{"formula": "solute Ag atom at the [001] symmetric tilt CSL boundary Σ17(410) in fcc Cu", "case": "Γ = 1/0.79 atoms/nm²", "xc": "r2SCAN meta-GGA", "remark": "not checked against measurements", "segregation energy to the free surface, referenced to a substitutional solute in bulk Cu, most favourable site on either fracture surface (negative favours segregation) [eV]": -0.86}
{"formula": "single gas-phase pair of neutral Ne and Na atoms", "case": "ΔE = E_pair − ΣE_atom, lowest electronic state identified", "xc": "scalar-relativistic CCSD(T)", "remark": "not checked against measurements", "two-body interaction energy at 0.1 Å separation [eV]": 8369.0, "two-body interaction energy at 0.125 Å separation [eV]": 5875.7, "two-body interaction energy at 0.15 Å separation [eV]": 4343.2, "two-body interaction energy at 0.2 Å separation [eV]": 2630.1, "two-body interaction energy at 0.25 Å separation [eV]": 1712.3, "two-body interaction energy at 0.3 Å separation [eV]": 1148.8}
{"formula": "aqueous cleavage of the B-O bond of [B(OH)3-OH]⁻ by H2O2 (keeping its O-O bond)", "case": "dissociative reaction path, 1 M etchant, 3 added explicit waters", "xc": "PBE0-D3(BJ)/SMD//B3LYP-D4", "remark": "this method missed its lab check", "relative Gibbs energy of the pre-reactive complex (25 °C, separated reactants as zero) [kJ/mol]": -0.1, "Gibbs energy of the first transition state relative to the separated reactants (B-O breaks and H transfer, 25 °C) [kJ/mol]": 43.8, "ΔG of INT relative to isolated reactants at 25 °C (bond broken, vacated site empty) [kJ/mol]": -0.3, "ΔG_TS2 relative to the free reactants (B-O bond forming, T = 25 °C) [kJ/mol]": 30.3, "Gibbs free energy of the product complex relative to the separated reactants at 25 °C [kJ/mol]": -5.8}
{"formula": "C–H bond cleavage in adsorbed cyclopentadienyl to give cyclo[CCHCHCHCH]* + H* on Al/Sc-terminated Al3Sc(111)", "xc": "harmonic transition-state theory on optB88-vdW//rev-vdW-DF2", "remark": "the same calculation in rev-vdW-DF2 missed its lab check on barriers", "log10(k1/s⁻¹), forward step, T = 200 °C": -3.2, "log10(k1/s⁻¹), forward step, T = 300 °C": -0.4, "log10(k1/s⁻¹), forward step, T = 400 °C": 1.6, "log10 of the reverse rate coefficient in s⁻¹ per surface site at 300 °C, for unit coverages of the reacting species": 0.0}